Simulation summary

| compound | symmetry | system | functional | remark | result |
|---|---|---|---|---|---|
| CH₃Cl(a) → CH₃(a) + Cl(a) on RhAl(110)-Al/Rh | - | - | rev-vdW-DF2 | not checked against measurements | reaction energy (each species adsorbed separately) -1.11 eV |
| copper | Fm-3m | F in an interstitial site at the coherent twin boundary with (111) twin plane | PBEsol on r2SCAN geometries | not checked against measurements | segregation energy (on the lowest site in the fault, negative if bound) -0.118 eV |
| Ti₂AlC | P6₃/mmc | bound O–vacancy pair, with the vacancy on the C site,, O next to 6 Ti, including the vacancy's formation, O taken from O2 gas, removed C referred to the pure element | RPBE on rescaled r2SCAN geometries | not checked against measurements | solution energy (without zero-point energy) -3.00 eV; solution energy (with zero-point energy from r2SCAN) -2.96 eV |
| 0.50 ML O/Mo(110) in the (2×1) phase (3-fold hollow sites) | - | reaction Ru(dmbd)(CO)3 → C9H9O3Ru* + H* (by C-H scission, on the surface's metal atoms; Ru(dmbd)(CO)3 = tricarbonyl(2,3-dimethylbutadiene)ruthenium), 1.12 nm² cell, gas at 10 Pa | transition-state theory on r2SCAN+rVV10 | this method missed its lab check on sticking probabilities; includes a rearrangement of the surface; with estimated vibrations | Arrhenius activation energy of the reaction from the adsorbed state (250 °C) 1.80 eV; log10 of the prefactor of the reaction from the adsorbed state in s⁻¹ (250 °C) 13.2; log10 of the rate constant of the reaction from the adsorbed state in s⁻¹ (250 °C) -4.1 |